Ho2MgGeO6 (Pmc21), (110) surface; r2SCAN (remark: 4f levels left out); electron affinity (semilocal DFT): 3.03 eV; depth of the valence band maximum below the vacuum level in semilocal DFT: 6.30 eV
Ac2GaN3(112) (Cmcm, no. 63); r2SCAN+rVV10 (remark: about 1.4 eV more on a face of like energy; the crystal distorts in a learned potential); electron affinity (semilocal DFT): 1.49 eV; depth of the valence band maximum below the vacuum level in semilocal DFT: 2.99 eV
YScN2(10-14) (R-3m, no. 166); r2SCAN+rVV10; electron affinity (semilocal DFT): 3.18 eV; depth of the valence band maximum below the vacuum level in semilocal DFT: 3.55 eV
Pb8Zr5Ti3O24(010) (Pm, no. 6); r2SCAN (remark: from the mean of two faces 0.4 eV apart; a learned potential puts a cut that couldn't be used 0.09 J/m² lower); electron affinity (semilocal DFT): 2.50 eV; depth of the valence band maximum below the vacuum level in semilocal DFT: 5.46 eV
Ni4MnRe2As4TeO26 (P3), (0001) surface; r2SCAN+U+rVV10; electron affinity (semilocal DFT): 6.68 eV; depth of the valence band maximum below the vacuum level in semilocal DFT: 9.16 eV
LiAsTeO6(0001) (P-31c, no. 163); r2SCAN+rVV10; electron affinity (semilocal DFT): 4.36 eV; depth of the valence band maximum below the vacuum level in semilocal DFT: 7.83 eV
YPO4(011) (P2_1/c, no. 14); r2SCAN+rVV10; electron affinity (semilocal DFT): 1.33 eV; depth of the valence band maximum below the vacuum level in semilocal DFT: 7.74 eV
Rb2CaSnO4(100) (I-4, no. 82); r2SCAN+rVV10 (remark: about 1.1 eV less on a face of like energy; a learned potential puts a cut that couldn't be used 0.06 J/m² lower); electron affinity (semilocal DFT): 3.12 eV; depth of the valence band maximum below the vacuum level in semilocal DFT: 6.42 eV
Sr4YBi2AlO12(101) (P2_1/c, no. 14); r2SCAN+rVV10; electron affinity (semilocal DFT): 2.83 eV; depth of the valence band maximum below the vacuum level in semilocal DFT: 5.02 eV
Cs3Li2CuSeS2(001) (Pmma, no. 51); r2SCAN+rVV10; electron affinity (semilocal DFT): 0.42 eV; depth of the valence band maximum below the vacuum level in semilocal DFT: 2.51 eV
β-MnO2 (P42/mnm), (110) surface; r2SCAN+rVV10; electron affinity (semilocal DFT): 6.67 eV; depth of the valence band maximum below the vacuum level in semilocal DFT: 7.70 eV [expt.: MnO2 (β, P42/mnm): electron affinity 5.29 eV (pyrolytic, high vacuum after heat treatment)]
NdSm2Ta3O12(010) (P2/c, no. 13); r2SCAN (remark: 4f levels left out); electron affinity (semilocal DFT): 3.09 eV; depth of the valence band maximum below the vacuum level in semilocal DFT: 7.60 eV